Simulation summary

- Si(111), with one H on each top Si atom, etch step (*Si)SiH2(OH) + H2O(g) → *SiH + SiH2(OH)2(g) (H2O breaking the last Si-Si back bond), 1.15 nm² cell: transition-state theory on RPBE//r2SCAN+rVV10 (remark: r2SCAN+rVV10 missed its lab check on barriers) log base 10 of the number of barrier crossings per second per open site from the gas at 25 °C and 1 Torr -20.7, log base 10 of the number of barrier crossings per second per open site from the gas at 250 °C and 1 Torr -10.8, log base 10 of the number of barrier crossings per second per open site from the gas at 600 °C and 1 Torr -5.5
- Ru(0001) (bare) versus SiOCH, represented by methylated amorphous SiO2 with 2.8 Si–CH3 and 1.4 OH per nm², initial uptake of tricarbonyl(trimethylenemethane)ruthenium after the inhibitor C6H6 (100 Pa; a layer with a one-molecule gap in each cell wherever it stays), precursor at 10 Pa: transition-state theory on rev-vdW-DF2//r2SCAN+rVV10 (no better than guessing on published processes) (remark: this method missed its lab check on sticking probabilities; first steps on ideal surfaces, not a film's selectivity; one patch of a glass that a learned potential made; the slab may have a lower form; this approach missed its lab check on selectivity; uptake on Ru(0001) may be too high; uptake on SiOCH may be too low) base-10 logarithm of the uptake rate on Ru(0001) relative to SiOCH at 150 °C 11.3
- Al (Fm-3m), intrinsic stacking fault on (111): DFT-r2SCAN (remark: rough) dilatation normal to the fault plane 0.05 Å
- bare molybdenum(110), reaction [C5HF6O2]* + Mo(CO)6 → [C5HF6O2]Mo(CO)5* + CO at a full inhibitor layer of hexafluoroacetylacetone (enol) (bound by Hhfac → C5HO2F6* + ½ H2; 2.6 per nm²), 1.54 nm² cell: rev-vdW-DF2//r2SCAN+rVV10 (remark: not checked against measurements; a higher saddle may lie on the way; an unconfirmed saddle) transition-state energy relative to the separated reactants 3.17 eV, E_a from the adsorbed state 3.49 eV
- amorphous WO3 with 4.1 × 10¹⁴ OH/cm² (model of W native oxide), MoF6 adsorbed, 1.46 nm² cell: r2SCAN+rVV10 (remark: one patch of a glass that a learned potential made) Δμ per cell on adsorption (positive for positive end outward) 0.09 e Å, zero-point vibrational energy correction to E_ads 0.02 eV, harmonic-limit adsorption entropy at 250 °C, 1 bar -139 J/(mol K)
- clean (0001) surface of rhenium: RPBE on r2SCAN+rVV10 geometries E_vac − E_F 4.8 eV
- parallel-stacked MoSe2-on-WSe2 heterobilayer in the AbA CaC configuration, sites lettered from the bottom, anions in capitals, strained to a common lattice, doped by two symmetric gates, carriers at 300 K, atoms held fixed: DFT (LDA) (remark: not checked against measurements; rough if the carriers fill a light pocket) E_F − E_VBM at a hole doping of 3×10¹³ cm⁻² -47 meV, E_F − E_VBM at a hole doping of 1×10¹³ cm⁻² 3 meV, E_F − E_VBM at a hole doping of 0.3×10¹³ cm⁻² 40 meV, E_F relative to the CBM (n_s = 0.3×10¹³ cm⁻²) -68 meV, E_F relative to the CBM (n_s = 1×10¹³ cm⁻²) -34 meV, E_F relative to the CBM (n_s = 3×10¹³ cm⁻²) 1 meV
- wurtzite ZnO (P63mc), N on O's site, charge +2, spin 1/2, about Cs symmetry, nucleus: O with 4 Zn at 1.96 to 1.99 Å, 3.28 Å from the atom with the most spin, mean of 2 alike: DD-PBE0 on HSE06 geometries (remark: this charge is never the stable one) isotropic hyperfine interaction with the oxygen-17 nucleus -8.30 MHz, A_dip(¹⁷O) (A∥ = A_iso + 2A_dip) -3.04 MHz, quadrupolar coupling constant χ of oxygen-17 -0.68 MHz, local spin population from Voronoi analysis 0.017 electrons
- CF3CO* → CF2CO* + F* on Ir(211): harmonic transition-state theory on r2SCAN+rVV10//rev-vdW-DF2 (remark: the same calculation in rev-vdW-DF2 missed its lab check on barriers) log10 k_fwd (s⁻¹) at 200 °C 0.5, log10 k_fwd (s⁻¹) at 300 °C 2.8, log10 k_fwd (s⁻¹) at 400 °C 4.3, common logarithm of the rate constant of the back reaction in s⁻¹ per site, at 300 °C and unit coverages -0.6
- Hf0.5Zr0.5O2:Ce (Pca2₁, Ce on 12.5% of cation sites), (111) film at +2% biaxial strain, one quasi-random Hf14Zr14Ce4O64 cell, single domain, axis 1 the long one and 3 along the polarization as counted from fluorite: DFT-PBEsol (remark: not checked against measurements) d33,eff of a clamped film along the film normal -0.99 pm/V
- (101) face of alpha-cristobalite SiO2 carrying 4.9 hydroxyls per square nanometre as single silanols, C atom (in C2H5Al; bonded to 3 H and Al) of the adsorbed product of the step O-AlMe2* + H → O-AlMe(CH2)* + H2 (earlier: AlMe3 monomer binds at O-H and loses Me as CH4), coverage 0.61 per nm²: HSE06 ΔSCF on r2SCAN+rVV10 geometries (remark: not checked against measurements; the product may have lower forms) C 1s core-level shift (CLS) referenced to C coordinated by 3 H and Al in the free AlMe3 molecule -0.27 eV
- gaseous (tert-butylimido)tris(diethylamido)tantalum (Ta(NtBu)(NEt2)3), N atom (bonded to 2 C and Ta; one of 3 alike), isolated molecule: r2SCAN ΔSCF on r2SCAN+rVV10 geometries (remark: its lab check passed, but lacked some of these elements) N 1s photoelectron peak position on a vacuum-referenced binding-energy scale calibrated with one experimental line 402.80 eV, N 1s chemical shift referenced to the nitrogen atom bonded to 3 H in the free NH3 molecule -2.72 eV, initial-state contribution to the N 1s core-level shift relative to N bonded to 3 H in gas-phase NH3 -0.19 eV, final-state contribution to the N 1s core-level shift relative to N bonded to 3 H in gas-phase NH3 -2.53 eV
- cyclo[CH(O)CH2CH2CHCHCH2CH2CH] adsorbed on Cu(111): rev-vdW-DF2 (remark: this method missed its lab check) E_f [H2O(g)/CH4(g)/H2(g) reference] 8.17 eV
- t-Hf0.5Zr0.5O2 (P42/nmc), clamped to the polar phase's (111) plane at -1% biaxial strain, in its own lowest orientation, one quasi-random Hf16Zr16O64 cell: DFT (LDA) (remark: the same calculation in r2SCAN+rVV10 missed its lab check; functionals disagree widely) tr(ε^S)/3 (static, relative) 47.4, clamped out-of-plane static dielectric constant, with the fourfold axis tilted about 55° from the normal 59.5, lowest principal clamped static permittivity ε^S 19.2, intermediate principal value of the clamped static dielectric tensor 44.7, largest principal static dielectric constant at fixed strain 78.4
- HfSiO4 (I4_1/amd), oxygen vacancy, charge -3, spin 1/2, about Cs symmetry, nucleus: Hf with 6 O at 2.20 to 2.74 Å, 1 Si at 2.53 Å and 1 Hf at 3.06 Å, with the most spin: DFT-HSE06 (remark: hardly checked against measurements for such a metal; the state is in doubt; the orbital term is left out, and may be large; the isotropic part lacks core polarization) isotropic hyperfine coupling constant of ¹⁷⁷Hf -38.5 MHz, axial hyperfine constant b of hafnium-177 with A∥ = a + 2b 10.4 MHz
- gaseous Co(SiH3)(CO), name: carbonyl(silyl)cobalt: ωB97X-D3(BJ) cobalt–silicon distance 2.394 Å, cobalt–carbon distance 1.866 Å, angle C-Co-Si 179 deg
- carbon atom replacing selenium in a free-standing 2H-WSe2 monolayer: DFT-HSE06 (remark: a lower bound, as the guest's own compounds aren't counted; not checked against measurements) ΔH_f of the neutral defect, W-rich, C referenced to graphite 2.34 eV, ΔH_f of the neutral defect, Se-rich, C referenced to graphite 3.31 eV
- underdense amorphous InGaZnO4 of density 4.75 g/cm³, O atom (neighbours Zn at 1.95 Å (which has 4 O), Zn at 2.00 Å (4 O), Zn at 2.05 Å (4 O), In at 2.06 Å (6 O)), defect-free, quenched sample 3, 1 eV broadening, energy scale calibrated to ZnO's measured peak: LAK with a full core hole on r2SCAN geometries (remark: such values missed their lab check; a learned potential made the glass) O K-edge absorption onset at a cross section of 0.25 Mb 531.78 eV, center of mass of the O K-edge XAS spectrum between 528 and 548 eV 538.76 eV, O K-edge NEXAFS peak position (1st of 5) 533.8 eV, O K-edge absorption peak energy (2nd of 5 peaks) 537.3 eV, O K-edge photoabsorption peak location (no. 3 of 5) 540.1 eV, 4th peak energy in O K-XANES (of 5 peaks) 543.1 eV
- non-crystalline HfO2 with 6.7 surface OH groups per square nanometer, MoO2Cl2 adsorbed on a full inhibitor layer of trimethoxy(propyl)silane (bound by Si(nPr)(OMe)3 + H* → SiC5H13O2* + CH4O; 2.5 per nm²), less one molecule per cell,, 1.19 nm² cell: ωB97M-V//r2SCAN+rVV10 (remark: not checked against measurements; includes a rearrangement of the surface; one patch of a glass that a learned potential made) molecular adsorption energy (negative if bound) -1.52 eV
- C40 TaSi2 (P6222), r2SCAN structure: r2SCAN with spin–orbit coupling ρ₀λ product along a (constant mean free path approximation) 19.5 ×10⁻¹⁶ Ω m², ρ₀λ product along c (constant mean free path approximation) 21.1 ×10⁻¹⁶ Ω m², resistivity-mean free path product ρλ in the constant-λ approximation (from the orientationally averaged conductivity) 20.0 ×10⁻¹⁶ Ω m²
- dissociation of adsorbed SiIOCH(CH3)2 into adsorbed CH3CH(CH3)O and SiI on the Si-terminated C54 TiSi2(111) surface: r2SCAN+rVV10//rev-vdW-DF2 (remark: the same calculation in rev-vdW-DF2 missed its lab check) barrier height from the adsorbed reactant to the transition state 0.78 eV
- gaseous Bi(OH), name: hydroxobismuth: ωB97X-D3(BJ) harmonic frequency 1 of 3 (lowest to highest) 570 cm⁻¹, harmonic frequency 2 of 3 (lowest to highest) 788 cm⁻¹, harmonic frequency 3 of 3 (lowest to highest) 3882 cm⁻¹
- Au_6/TaC(100) (clean surface), lowest form found, unreacted with the surface: RPBE (remark: the same calculation in r2SCAN+rVV10 missed its lab check; a larger cell may hold a lower, longer shape) binding energy per atom relative to isolated adatoms (positive = bound) 0.13 eV, detachment energy of one atom to an isolated adatom -0.15 eV, E_form per atom (vs. bulk metal) 0.26 eV, mean adsorption energy per atom relative to free atoms (positive = exothermic) 2.20 eV, energy to split into supported clusters of 4 and 2 atoms 0.06 eV, energy to split into supported clusters of 3 and 3 atoms 0.55 eV
- non-crystalline Ta2O5 with 4.7 surface OH groups per square nanometer, tricarbonyl(trimethylenemethane)ruthenium adsorbed on a full inhibitor layer of ethanol (bound by EtOH + OH* → C2H5O* + H2O; 4.7 per nm²), 1.27 nm² cell: r2SCAN+rVV10 (remark: one patch of a glass that a learned potential made; the slab has a lower form) shortest H···H distance between the molecule and an inhibitor 2.18 Å, h(Ru) of the precursor above the uppermost heavy atom of the unperturbed layer 1.5 Å, Bader net charge of the adsorbate -0.02 e